Co/V(110), single adatom at a close-packed step
functional: transition-state theory on PBEsol
remark: the same calculation in r2SCAN+rVV10 missed its lab check on barriers; the adatom is metastable, as it's lower once it enters or rearranges the surface; functionals disagree on its spin
k_terrace per path for hopping (T = 25 °C): 5.6e+06 s⁻¹
k_terrace per path for hopping (T = 100 °C): 7.5e+07 s⁻¹
k_terrace per path for hopping (T = 250 °C): 1.4e+09 s⁻¹
k_terrace per path for hopping (T = 400 °C): 7.5e+09 s⁻¹

α-cristobalite SiO2(101) with a single-silanol density of 4.9 nm⁻², band of the O-H stretch of weakly hydrogen-bonded OH bonded to Al and Si (one mode per cell) at the reacting site before the step Al-O-H* + HfCl4 → Al-O-HfCl3* + HCl (earlier: AlMe3 monomer binds at O-H and loses Me as CH4, then H2O replaces the grafted group's Me with OH, releasing CH4 (twice)), 1.6 nm² supercell
functional: DFT-PBEsol
remark: not checked against measurements; rough, from few k-points
IIR per cell (in-plane, x + y): 850 km/mol